K3InCl6 (space group R-3, No. 148) by DFT (PBEsol) -> theoretical largest eigenvalue gap in the neighborhood of the Fermi level 3.827 eV, theoretical E_LUMO − E_HOMO 3.827 eV
SrCaMg2Ag4 (space group Pmm2) by HSE06 hybrid DFT -> theoretical energy gap 0.00 eV
Ca3AuIn3Ge2 (space group P31m, No. 157), Au(In)× defect, 27-atom supercell, elemental reference states by r2SCAN+rVV10 (remark: doubtful: it includes the strain energy of another functional's geometry) -> E_f -0.04 eV
Cs2InCrI6 (space group Fm-3m, No. 225), (110) surface, film 8.3 angstroms in thickness by PET-OMat-S (machine-learned potential) (remark: not the ground state) -> γ_surf 0.07 J/m2
Zr3TiN4 (space group I4/mmm), (100) surface, 11.2 Å film by HSE06 hybrid DFT (remark: doubtful: it includes the strain energy of another functional's geometry) -> γ_surf 1.46 J/m2
V2ZnN (space group P63/mmc), (10-10) surface, 12.4 Å film by DFT (PBEsol) -> WF 4.12 eV
Ta4NbW11 (space group P-4m2), neutral W vacancy (site 3 of 7), 32-atom cell, from the pure elements by r2SCAN+SOC (remark: doubtful: it includes the strain energy of another functional's geometry) -> E_f 5.00 eV
VPO5 (space group P4/nmm) by r2SCAN meta-GGA -> calculated density 3.340 g/cm^3, mean nearest-neighbour (NN) spacing 1.543 Å, unit-cell edge length a 6.108 Å, unit-cell parameter c 4.316 Å, mean V–neighbor distance (6 nearest neighbors) 1.960 Å
MoPd5 (space group Cmmm, No. 65), (010) surface, film 11.6 angstroms in thickness by MEAM (force field) -> γ_surf 1.56 J/m2
face-centered cubic cobalt, Sb(Co) defect, substituted fraction x = 1/27 by MS-B86bl (remark: doubtful: it includes the strain energy of another functional's geometry) -> substitutional energy 0.82 eV
CaPdCuZn (space group R3m), La substituting for Ca, 1 in 8 by r2SCAN meta-GGA -> substitutional energy -0.40 eV
Pd5S2 (space group P-1, No. 2), Cu(Pd) defect (10-fold site), substituted fraction x = 1/20 by r2SCAN meta-GGA (remark: doubtful: the average over energy may be far from the value at the Fermi level itself, and can even change the other way) -> average DOS within approximately ±0.4 eV of the Fermi level 0.544 states/eV per atom
Pt4CuAl7 (space group R3m, No. 160) by r2SCAN meta-GGA -> unit-cell edge length a 4.155 Å, unit-cell parameter c 40.83 Å
LaInOSe2 (space group P4/nmm, No. 129) by HSE06 hybrid DFT -> theoretical energy gap 1.93 eV
Ca4Ir (space group I41/amd, No. 141) by vdW-DF3-opt2 (remark: doubtful: it includes the strain energy of another functional's geometry) -> ΔHf -0.27 eV atom⁻¹
TiHf2NbO8 (space group Pmm2, No. 25), Ta(Hf) defect (site 2 of 2), substituted fraction x = 1/4 by HSE06 hybrid DFT (remark: doubtful: it includes the strain energy of another functional's geometry) -> substitutional energy 2.42 eV
Fe2AlSi (space group P4/mmm, No. 123), (110) surface, film 7.9 angstroms in thickness by PBEsol+DMFT -> maximum long-time d-shell magnetic moment in the paramagnetic phase 0.975 μB, maximum instantaneous local moment of a d shell 1.914 μB, quasiparticle mass enhancement 1.921
Ta2AgF12 (space group P-1) by r2SCAN+SOC (remark: doubtful: it includes the strain energy of another functional's geometry) -> ΔHf -3.03 eV atom⁻¹
ScPd7Ga2 (space group I4/mmm, No. 139), Li(Pd) defect (4-fold site), with 7.14% lithium by HSEsol -> average DOS within approximately ±0.4 eV of the Fermi level 0.203 states/eV per atom
ordered Sn0.5Ge0.5Se2 (space group P21/m, No. 11) by HSE03 -> theoretical minimum direct energy gap 0.752 eV
CdZn2SeTe2 (space group C222), neutral Li interstitial, 24-atom cell, from the pure elements by r2SCAN+SOC (remark: doubtful: it includes the strain energy of another functional's geometry) -> E_f -0.20 eV
LaPdGeP (space group P4/nmm, No. 129), (100) surface, film 12.5 angstroms in thickness by r2SCAN meta-GGA -> WF 3.76 eV
ilmenite-type zinc metagermanate, Mn(Ge) defect, substituted fraction x = 1/8 by DFT (PBEsol) -> net spin magnetic moment per cell 3 μB, largest single-site spin moment (m_max) 2.493 μB
VW3 (space group Fm-3m, No. 225), (110) surface, film 4.4 angstroms in thickness by WC (remark: doubtful) -> average DOS within approximately ±0.2 eV of the Fermi level 1.216 states/eV per atom